Simulation summary

Q: What does GGA-PBEsol give for Pd₅Au₂O₈ in P2₁/c, #14?
A: The bulk modulus K is 129 GPa.

Q: What does HSE give for Ga₈Sn₃Te₁₇ in Pm, #6?
A: The computed band-gap energy is 0.64 eV.

Task: estimate the HSE result for K3NaCa(CN2)3 in R-3m.
Answer: computed band-gap energy 4.75 eV

Task: estimate the r²SCAN result for Mn₄B₄H in Pmm2, #25.
Answer: shear modulus G 168 GPa and modulus of elasticity 402 GPa

Q: What does r²SCAN+U give for FeO in Ama2, #40?
A: The bulk modulus K is 160 GPa.
Experimentally, FeO (B1 (NaCl type), Fm-3m) has a bulk modulus of 146 GPa (300 K, nonstoichiometric FexO, hydrostatic compression, pressure derivative 4, diamond-anvil synchrotron XRD).

Task: estimate the r²SCAN+rVV10 result for LuS2 in P4/nmm.
Answer: ΔE_f -1.86 eV per atom

Task: estimate the r²SCAN result for YSiS in P31m, #157.
Answer: shear modulus G 51 GPa and modulus of elasticity 125 GPa

Task: estimate the r²SCAN+rVV10 result for K₆Hf₂TiTe₆Cl₃ in P3̄1m, #162 (remark: the magnetic order is undecided).
Answer: net magnetization 0.00 μB/atom

Q: What does rev-vdW-DF2 give for magnesite (MgCO3) in R-3c?
A: The net magnetization is 0.00 μB/atom.

Task: estimate the r²SCAN result for Fe4Co3 in I4/mmm.
Answer: shear modulus G 110 GPa and modulus of elasticity 279 GPa

Task: estimate the r²SCAN result for MgCu₃ in P6₃/mmc, #194.
Answer: net magnetization 0.00 μB/atom

Q: What does an independent-particle absorption spectrum (r²SCAN, shifted to HSE06's gap) give for TiMo₆S₈ in P1, #1 (remark: by direct transitions alone, 0.10 eV above the indirect gap)?
A: The threshold energy hν for an absorption coefficient of 1 per micron is 0.89 eV.

Task: estimate the r²SCAN result for Cs4Te2Se3S in P1.
Answer: ion-clamped dielectric constant (r²SCAN) 5.42

Task: estimate the an independent-particle absorption spectrum with spin-orbit coupling (r²SCAN, with HSE06's shift) result for GaSe in P6̄m2, #187 (gap: HSE06, wavelength: 589, thickness: 500).
Answer: computed blueshift of the optical absorption onset from the electronic band gap, spin–orbit effects included 0.26 eV, refractive index n at 589 nm (with SOC) 2.89 and SOC-included refractive-index anisotropy Δn at 589 nm 0.012

Task: estimate the Meep, on r²SCAN result for Ta₂W₃Si₁₀ in I4/mmm, #139.
Answer: ER of the wire-grid polarizer (WGP) at 365 nm 57.0 dB

Task: estimate the GGA-PBEsol result for AlZr4N3 in P63/mmc.
Answer: ΔE_f -1.58 eV per atom

Q: What does GGA-PBEsol give for CaIrSi₂P in I4mm, #107?
A: The net magnetization is 0.00 μB/atom.

Task: estimate the HSE06, of the electrons alone, at long wavelengths result for MgZr₄N₆ in C2/m, #12.
Answer: optical anisotropy Δn 0.275 and optical refractive index 2.812

Q: What does r²SCAN give for ordered In₀.₅Ga₀.₅Te₀.₅Se₀.₅ in R3m, #160?
A: The shear modulus G is 12 GPa and the modulus of elasticity is 30 GPa.

Q: What does HSE give for ordered ZnGa₁.₂₅Al₀.₇₅O₄ in Pmma, #51?
A: The computed band-gap energy is 4.72 eV.

Task: estimate the r²SCAN result for Sc₄P₃S in Pm3̄m, #221 (spin-orbit: if heavy).
Answer: r2SCAN resistivity of a square wire of width 8 nm at 300 K, including any spin-orbit correction 32.4 uOhm cm and density × phonon-limited electrical resistivity at 300 K 52.0 μΩ cm g/cm³

Task: estimate the HSE result for TlF in Cmcm, #63.
Answer: p-type Fermi surface complexity factor calculated with the HSE06 hybrid functional 3.0, HSE06 hole effective mass along the lightest direction 0.47 m_0, largest eigenvalue of the HSE06 hole effective mass tensor 2.96 m_0, min[E_VB1(k) − E_VB2(k)] for the top two valence bands near the VBM (HSE06) 1.31 eV, assured hole complexity factor calculated with the HSE06 hybrid functional 3.0 and assured hole density-of-states effective mass (HSE06) 2.05 m_0

Q: What does r²SCAN+U give for TaV₃O₆ in R3, #146?
A: The ΔE_f is -2.65 eV per atom.

Task: estimate the r²SCAN+U result for Ni₆PtO₈ in Fm3̄m, #225.
Answer: bulk modulus K 177 GPa